When AgInW2O8 in P2/c is calculated with DFT-r2SCAN, the 4d-projected electron count per Ag site in the occupied bands is 9.9, the centre of gravity of the occupied Ag 4d states with respect to the top of the valence band is -1.07 eV, the 5s-projected electron count per In site in the occupied bands is 0.5, the centre of gravity of the occupied In 5s states with respect to the top of the valence band is -6.29 eV, the 5p-projected electron count per In site in the occupied bands is 0.7 and the centre of gravity of the occupied In 5p states with respect to the top of the valence band is -4.79 eV.
When Cr2P in P-62m is calculated with DFT-r2SCAN, the wavelength of the dip in reflectivity is 650 nm and the reflectivity at the bottom of the spectral dip is 43 %.
When Co9VNb2 in P4/mmm is calculated with DFT-r2SCAN, the 4d-projected electron count per Nb site in the occupied bands is 4.4, the occupied Nb 4d band center relative to the Fermi level is -3.38 eV, the 3d-projected electron count per V site in the occupied bands is 3.9, the occupied V 3d band center relative to the Fermi level is -2.80 eV, the 3d-projected electron count per Co site in the occupied bands is 7.9 and the occupied Co 3d band center relative to the Fermi level is -2.17 eV.
When CeBa2Li2O5 in C2/m is calculated with DFT-r2SCAN, the formation energy relative to the convex hull is 1 meV atom⁻¹, the cohesive energy (E_coh) is 5.41 eV/atom and the mass density is 5.61 g/cm³.
We ran r2SCAN+rVV10 on Sn2P2Se6 in P2_1/c and found that its C46 is -1.3 GPa.
When Pb2PtNpO6 in C2/m is calculated with DFT-HSE06, the theoretical energy band gap is 2.06 eV.
We ran DFT-r2SCAN on VNi2Pt in I4/mmm and found that its R at λ = 450 nm is 72 %, its R at λ = 550 nm is 67 %, its R at λ = 633 nm is 68 % and its R at λ = 650 nm is 68 %.
When BaCaC2O6 in P2_1/m is calculated with DFT-HSE06, the theoretical minimum direct band gap is 6.77 eV and the theoretical E_g (with SOC) is 6.72 eV.
When IrRhScSi2 in I-4m2 is calculated with DFT-r2SCAN, the C11 is 309 GPa, the C12 is 148 GPa, the C13 is 113 GPa, the C33 is 329 GPa, the C44 is 78.0 GPa and the C66 is 143 GPa.
We ran DFT-r2SCAN on InMnLaSe3 in Pnma and found that its average spin moment per Mn atom including induced moments is 4.89 μ_B.
We ran DFT-r2SCAN on PdMo3Ti4 in Pmmm and found that its interband part of Im ε(ω) at a photon energy of 0.5 eV is 109, its interband part of Im ε(ω) at a photon energy of 0.75 eV is 58, its interband part of Im ε(ω) at a photon energy of 1 eV is 44, its interband part of Im ε(ω) at a photon energy of 1.25 eV is 34, its interband part of Im ε(ω) at a photon energy of 1.5 eV is 26 and its interband part of Im ε(ω) at a photon energy of 2 eV is 23.
We ran DFT-r2SCAN on Zn3Au2Pd2 in C2/m and found that its average interband dielectric loss factor ε″ over the 800–2500 nm band is 30.
We ran DFT-r2SCAN on AuSc6P2Se3 in C2/m and found that its wavelength of the dip in reflectivity is 520 nm and its reflectivity at the bottom of the spectral dip is 26 %.
When Bi6CoO16S2 in C2 is calculated with r2SCAN+U shifted to the HSE06 gap, the long-wavelength index of refraction is 2.07, the electronic contribution to the dielectric constant is 4.30, the RI at 589 nm is 2.13, the optical birefringence (λ → ∞) is 0.099, the birefringence at a wavelength of 589 nm is 0.110 and the constringence is 27.
When Zr2Ti3Ni4 in P21/c is calculated with DFT-r2SCAN, the cell volume per atom is 15.4 Å³/atom.
We ran r2SCAN+rVV10 shifted to the HSE06 gap on Hg2Rb3Br7 in Cmmm and found that its a-axis refractive index at 589 nm is 2.33, its n (E ∥ b, λ = 589 nm) is 2.39 and its n (E ∥ c, λ = 589 nm) is 2.42.
We ran r2SCAN+U on FeZnBa2O6 in Fm-3m and found that its 5p-projected electron count per Ba site in the occupied bands is 5.9, its occupied Ba 5p band center relative to the Fermi level is -9.87 eV, its 3d-projected electron count per Zn site in the occupied bands is 9.9, its occupied Zn 3d band center relative to the Fermi level is -5.19 eV, its 3d-projected electron count per Fe site in the occupied bands is 5.7 and its occupied Fe 3d band center relative to the Fermi level is -5.15 eV.
When Pt3Ni in R-3m is calculated with DFT-r2SCAN, the real permittivity ε′ at 633 nm is -17 and the imaginary part of the dielectric function at 633 nm is 22.
When CrCoTlCl6 in C2 is calculated with r2SCAN+U+rVV10, the closest Cr–Cl contact distance is 2.36 Å, the closest Co–Cl contact distance is 2.43 Å and the closest Tl–Cl contact distance is 3.14 Å.
When KMnTiCl6 in C2/c is calculated with r2SCAN+U+rVV10, the net magnetization is 0.67 μB/atom.
When Bi2Na5K in P3m1 is calculated with r2SCAN+rVV10, the closest Na–Bi contact distance is 3.16 Å, the shortest Na–Na distance is 3.28 Å and the closest K–Na contact distance is 3.37 Å.
When Sc2RhSn in P4/mmm is calculated with DFT-r2SCAN, the bandwidth of hyperbolic dispersion is 0.00 eV and the average interband dielectric loss factor ε″ over the 800–2500 nm band is 28.
We ran r2SCAN+U+rVV10 on MnPbCl5 in C2/c and found that its 6s-projected electron count per Pb site in the occupied bands is 2.0, its centre of gravity of the occupied Pb 6s states with respect to the top of the valence band is -6.06 eV, its 6p-projected electron count per Pb site in the occupied bands is 1.2, its 3d-projected electron count per Mn site in the occupied bands is 5.1, its centre of gravity of the occupied Mn 3d states with respect to the top of the valence band is -3.62 eV and its 3p-projected electron count per Cl site in the occupied bands is 5.5.
We ran DFT-r2SCAN on Mg4IrPdGe2 in P-6m2 and found that its average interband dielectric loss factor ε″ over the 800–2500 nm band is 16.